At the OFR2 level, Pb2SnHgTe4 [R-3m] (remark: doubtful: it includes the strain energy of another functional's geometry) shows a formation energy from the elements of -0.29 eV atom⁻¹.